Q: What does HSE06 + spin-orbit coupling give for hole carriers in Sr2ScAlS5 (Cmc21)?
A: The S (600 K, doping 1e+18 cm⁻³) is 679 μV K⁻¹, the S (600 K, doping 1e+19 cm⁻³) is 481 μV K⁻¹, the S (600 K, doping 1e+20 cm⁻³) is 290 μV K⁻¹ and the S (600 K, doping 1e+21 cm⁻³) is 130 μV K⁻¹.

Task: estimate the r2SCAN + spin-orbit coupling result for electron carriers in KYSiS4 (P21).
Answer: S (600 K, doping 1e+18 cm⁻³) -648 μV K⁻¹, S (600 K, doping 1e+19 cm⁻³) -449 μV K⁻¹, S (600 K, doping 1e+20 cm⁻³) -252 μV K⁻¹ and S (600 K, doping 1e+21 cm⁻³) -69 μV K⁻¹

Q: What does HSE06 + spin-orbit coupling give for hole carriers in LaGaO3 (lanthanum gallium oxide) (Imma)?
A: The S (600 K, doping 1e+18 cm⁻³) is 830 μV K⁻¹, the S (600 K, doping 1e+19 cm⁻³) is 632 μV K⁻¹, the S (600 K, doping 1e+20 cm⁻³) is 434 μV K⁻¹ and the S (600 K, doping 1e+21 cm⁻³) is 239 μV K⁻¹.

Q: What does HSE06 + spin-orbit coupling give for hole carriers in CuScZrSe4 (Imma)?
A: The S (600 K, doping 1e+18 cm⁻³) is 156 μV K⁻¹, the S (600 K, doping 1e+19 cm⁻³) is 323 μV K⁻¹, the S (600 K, doping 1e+20 cm⁻³) is 163 μV K⁻¹ and the S (600 K, doping 1e+21 cm⁻³) is 62 μV K⁻¹.

Task: estimate the HSE06 + spin-orbit coupling result for holes in BaMg2Al2N4 (Cm).
Answer: S (600 K, doping 1e+18 cm⁻³) 707 μV K⁻¹, S (600 K, doping 1e+19 cm⁻³) 509 μV K⁻¹, S (600 K, doping 1e+20 cm⁻³) 315 μV K⁻¹ and S (600 K, doping 1e+21 cm⁻³) 148 μV K⁻¹

Task: estimate the r2SCAN + spin-orbit coupling result for hole carriers in Sr2MgP2 (Cmc21).
Answer: S (600 K, doping 1e+18 cm⁻³) 625 μV K⁻¹, S (600 K, doping 1e+19 cm⁻³) 429 μV K⁻¹, S (600 K, doping 1e+20 cm⁻³) 246 μV K⁻¹ and S (600 K, doping 1e+21 cm⁻³) 110 μV K⁻¹

Task: estimate the r2SCAN + spin-orbit coupling result for holes in LaBiOSe2 (P4/nmm) (remark: The undoped crystal's own electrons and holes change the coefficient by 10 μV/K or more up to 10¹⁹ per cm³ at 600 K and up to 10²⁰ at 900 K, and the second set's often at heavier doping and lower temperature too. Those values, of which some even have their sign reversed, hang on the gap, and on giving electrons and holes the same relaxation time. r2SCAN usually makes a gap too narrow. HSE06 gives these bands a gap of 0.44 eV).
Answer: S (600 K, doping 1e+18 cm⁻³) -83 μV K⁻¹, S (600 K, doping 1e+19 cm⁻³) 259 μV K⁻¹, S (600 K, doping 1e+20 cm⁻³) 189 μV K⁻¹ and S (600 K, doping 1e+21 cm⁻³) 94 μV K⁻¹

Q: What does r2SCAN + spin-orbit coupling give for electron carriers in ScGe2TaO8 (I-4m2)?
A: The S (600 K, doping 1e+18 cm⁻³) is -740 μV K⁻¹, the S (600 K, doping 1e+19 cm⁻³) is -541 μV K⁻¹, the S (600 K, doping 1e+20 cm⁻³) is -345 μV K⁻¹ and the S (600 K, doping 1e+21 cm⁻³) is -160 μV K⁻¹.

Q: What does HSE06 + spin-orbit coupling give for holes in Ba2CaMoO6 (Fm-3m)?
A: The S (600 K, doping 1e+18 cm⁻³) is 824 μV K⁻¹, the S (600 K, doping 1e+19 cm⁻³) is 625 μV K⁻¹, the S (600 K, doping 1e+20 cm⁻³) is 427 μV K⁻¹ and the S (600 K, doping 1e+21 cm⁻³) is 230 μV K⁻¹.

Task: estimate the HSE06 + spin-orbit coupling result for electron carriers in InGaO3 (R-3).
Answer: S (600 K, doping 1e+18 cm⁻³) -394 μV K⁻¹, S (600 K, doping 1e+19 cm⁻³) -205 μV K⁻¹ and S (600 K, doping 1e+20 cm⁻³) -66 μV K⁻¹

Task: estimate the HSE06 + spin-orbit coupling result for electron carriers in SrZrN2 (R-3m).
Answer: S (600 K, doping 1e+18 cm⁻³) -556 μV K⁻¹, S (600 K, doping 1e+19 cm⁻³) -358 μV K⁻¹, S (600 K, doping 1e+20 cm⁻³) -173 μV K⁻¹ and S (600 K, doping 1e+21 cm⁻³) -51 μV K⁻¹

Task: estimate the r2SCAN+U + spin-orbit coupling result for hole carriers in O1-nickel(IV) oxide (remark: The undoped crystal's own electrons and holes change the coefficient by 10 μV/K or more up to 10¹⁸ per cm³ at 900 K, and the second set's often at heavier doping and lower temperature too. Those values hang on the gap, and on giving electrons and holes the same relaxation time. HSE06 gives these bands a gap of 2.49 eV).
Answer: S (600 K, doping 1e+18 cm⁻³) 848 μV K⁻¹, S (600 K, doping 1e+19 cm⁻³) 650 μV K⁻¹, S (600 K, doping 1e+20 cm⁻³) 451 μV K⁻¹ and S (600 K, doping 1e+21 cm⁻³) 255 μV K⁻¹

Q: What does r2SCAN + spin-orbit coupling give for electron carriers in Ba7Pd(BO3)6 (R-3) (remark: The electrons are so heavy that they may hop rather than move in bands, which the calculation assumes)?
A: The S (600 K, doping 1e+18 cm⁻³) is -783 μV K⁻¹, the S (600 K, doping 1e+19 cm⁻³) is -584 μV K⁻¹, the S (600 K, doping 1e+20 cm⁻³) is -385 μV K⁻¹ and the S (600 K, doping 1e+21 cm⁻³) is -178 μV K⁻¹.

Q: What does r2SCAN + spin-orbit coupling give for electron carriers in SrSnF4 (P4/nmm)?
A: The S (600 K, doping 1e+18 cm⁻³) is -638 μV K⁻¹, the S (600 K, doping 1e+19 cm⁻³) is -439 μV K⁻¹, the S (600 K, doping 1e+20 cm⁻³) is -241 μV K⁻¹ and the S (600 K, doping 1e+21 cm⁻³) is -62 μV K⁻¹.

Task: estimate the r2SCAN + spin-orbit coupling result for hole carriers in Nb12WO33 (C2) (remark: The holes are so heavy that they may hop rather than move in bands, which the calculation assumes).
Answer: S (600 K, doping 1e+18 cm⁻³) 769 μV K⁻¹, S (600 K, doping 1e+19 cm⁻³) 571 μV K⁻¹, S (600 K, doping 1e+20 cm⁻³) 373 μV K⁻¹ and S (600 K, doping 1e+21 cm⁻³) 183 μV K⁻¹

Q: What does r2SCAN + spin-orbit coupling give for electrons in ZrSeS (P3m1) (remark: The undoped crystal's own electrons and holes change the coefficient by 10 μV/K or more up to 10¹⁹ per cm³ at 900 K, and the second set's often at heavier doping and lower temperature too. Those values hang on the gap, and on giving electrons and holes the same relaxation time. r2SCAN usually makes a gap too narrow. HSE06 gives these bands a gap of 1.19 eV)?
A: The S (600 K, doping 1e+18 cm⁻³) is -693 μV K⁻¹, the S (600 K, doping 1e+19 cm⁻³) is -500 μV K⁻¹, the S (600 K, doping 1e+20 cm⁻³) is -306 μV K⁻¹ and the S (600 K, doping 1e+21 cm⁻³) is -137 μV K⁻¹.

Q: What does r2SCAN + spin-orbit coupling give for electron carriers in Sr5OS4 (I4)?
A: The S (600 K, doping 1e+18 cm⁻³) is -603 μV K⁻¹, the S (600 K, doping 1e+19 cm⁻³) is -406 μV K⁻¹, the S (600 K, doping 1e+20 cm⁻³) is -214 μV K⁻¹ and the S (600 K, doping 1e+21 cm⁻³) is -60 μV K⁻¹.

Q: What does HSE06 + spin-orbit coupling give for hole carriers in BaBiSe2F (P4/nmm)?
A: The S (600 K, doping 1e+18 cm⁻³) is 103 μV K⁻¹, the S (600 K, doping 1e+19 cm⁻³) is 390 μV K⁻¹, the S (600 K, doping 1e+20 cm⁻³) is 207 μV K⁻¹ and the S (600 K, doping 1e+21 cm⁻³) is 77 μV K⁻¹.

Q: What does HSE06 + spin-orbit coupling give for hole carriers in Zn2SnO4 (dizinc stannate) (Cmmm)?
A: The S (600 K, doping 1e+18 cm⁻³) is 808 μV K⁻¹, the S (600 K, doping 1e+19 cm⁻³) is 610 μV K⁻¹, the S (600 K, doping 1e+20 cm⁻³) is 412 μV K⁻¹ and the S (600 K, doping 1e+21 cm⁻³) is 213 μV K⁻¹.

Q: What does HSE06 + spin-orbit coupling give for electrons in ZrOsSi (Pnma)?
A: The S (600 K, doping 1e+18 cm⁻³) is 24 μV K⁻¹, the S (600 K, doping 1e+19 cm⁻³) is 8 μV K⁻¹, the S (600 K, doping 1e+20 cm⁻³) is -137 μV K⁻¹ and the S (600 K, doping 1e+21 cm⁻³) is -150 μV K⁻¹.

Task: estimate the HSE06 + spin-orbit coupling result for electrons in Ba4YSbO8 (Cmmm).
Answer: S (600 K, doping 1e+18 cm⁻³) -510 μV K⁻¹, S (600 K, doping 1e+19 cm⁻³) -314 μV K⁻¹ and S (600 K, doping 1e+20 cm⁻³) -139 μV K⁻¹

Q: What does HSE06 + spin-orbit coupling give for hole carriers in Ag2MgGeS4 (Pmn21)?
A: The S (600 K, doping 1e+18 cm⁻³) is 664 μV K⁻¹, the S (600 K, doping 1e+19 cm⁻³) is 467 μV K⁻¹, the S (600 K, doping 1e+20 cm⁻³) is 276 μV K⁻¹ and the S (600 K, doping 1e+21 cm⁻³) is 116 μV K⁻¹.

Task: estimate the HSE06 + spin-orbit coupling result for holes in ScF3 (P6/mmm).
Answer: S (600 K, doping 1e+18 cm⁻³) 834 μV K⁻¹, S (600 K, doping 1e+19 cm⁻³) 636 μV K⁻¹, S (600 K, doping 1e+20 cm⁻³) 438 μV K⁻¹ and S (600 K, doping 1e+21 cm⁻³) 239 μV K⁻¹

Q: What does HSE06 + spin-orbit coupling give for hole carriers in Ca4ZnO5 (I4)?
A: The S (600 K, doping 1e+18 cm⁻³) is 843 μV K⁻¹, the S (600 K, doping 1e+19 cm⁻³) is 645 μV K⁻¹, the S (600 K, doping 1e+20 cm⁻³) is 447 μV K⁻¹ and the S (600 K, doping 1e+21 cm⁻³) is 247 μV K⁻¹.

Task: estimate the r2SCAN + spin-orbit coupling result for hole carriers in SrAl2Si2 (P-3m1) (remark: The undoped crystal's own electrons and holes change the coefficient by 10 μV/K or more up to 10²⁰ per cm³ at 300 K, up to 10²⁰ at 600 K and up to 10²¹ at 900 K, and the second set's often at heavier doping and lower temperature too. Those values, of which some even have their sign reversed, hang on the overlap, and on giving electrons and holes the same relaxation time. r2SCAN can close a real gap. HSE06 gives these bands no gap).
Answer: S (600 K, doping 1e+18 cm⁻³) -51 μV K⁻¹, S (600 K, doping 1e+19 cm⁻³) -50 μV K⁻¹, S (600 K, doping 1e+20 cm⁻³) -35 μV K⁻¹ and S (600 K, doping 1e+21 cm⁻³) 62 μV K⁻¹

Q: What does r2SCAN + spin-orbit coupling give for electron carriers in SrSe2O5 (strontium diselenite) (P-1)?
A: The S (600 K, doping 1e+18 cm⁻³) is -723 μV K⁻¹, the S (600 K, doping 1e+19 cm⁻³) is -525 μV K⁻¹, the S (600 K, doping 1e+20 cm⁻³) is -327 μV K⁻¹ and the S (600 K, doping 1e+21 cm⁻³) is -132 μV K⁻¹.

Q: What does HSE06 + spin-orbit coupling give for electrons in AgGaTeS (Cc)?
A: The S (600 K, doping 1e+18 cm⁻³) is -342 μV K⁻¹, the S (600 K, doping 1e+19 cm⁻³) is -160 μV K⁻¹ and the S (600 K, doping 1e+20 cm⁻³) is -50 μV K⁻¹.

Q: What does HSE06 + spin-orbit coupling give for hole carriers in molybdite (molybdic anhydride)?
A: The S (600 K, doping 1e+18 cm⁻³) is 734 μV K⁻¹, the S (600 K, doping 1e+19 cm⁻³) is 536 μV K⁻¹, the S (600 K, doping 1e+20 cm⁻³) is 338 μV K⁻¹ and the S (600 K, doping 1e+21 cm⁻³) is 146 μV K⁻¹.

Task: estimate the r2SCAN + spin-orbit coupling result for holes in BaAlNbO5 (C2/c).
Answer: S (600 K, doping 1e+18 cm⁻³) 786 μV K⁻¹, S (600 K, doping 1e+19 cm⁻³) 588 μV K⁻¹, S (600 K, doping 1e+20 cm⁻³) 390 μV K⁻¹ and S (600 K, doping 1e+21 cm⁻³) 196 μV K⁻¹

Task: estimate the r2SCAN + spin-orbit coupling result for electron carriers in Mg3Sn2O7 (Cmc21).
Answer: S (600 K, doping 1e+18 cm⁻³) -441 μV K⁻¹, S (600 K, doping 1e+19 cm⁻³) -248 μV K⁻¹ and S (600 K, doping 1e+20 cm⁻³) -90 μV K⁻¹

Q: What does r2SCAN + spin-orbit coupling give for holes in PdIn6Ga2O8 (Fm-3m) (remark: The undoped crystal's own electrons and holes change the coefficient by 10 μV/K or more up to 10¹⁸ per cm³ at 900 K, and the second set's often at heavier doping and lower temperature too. Those values hang on the gap, and on giving electrons and holes the same relaxation time. r2SCAN usually makes a gap too narrow. HSE06 gives these bands a gap of 1.86 eV; The holes are so heavy that they may hop rather than move in bands, which the calculation assumes)?
A: The S (600 K, doping 1e+18 cm⁻³) is 887 μV K⁻¹, the S (600 K, doping 1e+19 cm⁻³) is 689 μV K⁻¹, the S (600 K, doping 1e+20 cm⁻³) is 490 μV K⁻¹ and the S (600 K, doping 1e+21 cm⁻³) is 289 μV K⁻¹.

Task: estimate the r2SCAN + spin-orbit coupling result for electron carriers in Cu2HgSnTe3Se (Cm) (remark: The undoped crystal's own electrons and holes change the coefficient by 10 μV/K or more up to 10¹⁹ per cm³ at 300 K, up to 10²⁰ at 600 K and up to 10²⁰ at 900 K, and the second set's often at heavier doping and lower temperature too. Those values, of which some even have their sign reversed, hang on the overlap, and on giving electrons and holes the same relaxation time. r2SCAN can close a real gap. HSE06 gives these bands a gap of 0.15 eV).
Answer: S (600 K, doping 1e+18 cm⁻³) -9 μV K⁻¹, S (600 K, doping 1e+19 cm⁻³) -16 μV K⁻¹, S (600 K, doping 1e+20 cm⁻³) -67 μV K⁻¹ and S (600 K, doping 1e+21 cm⁻³) -33 μV K⁻¹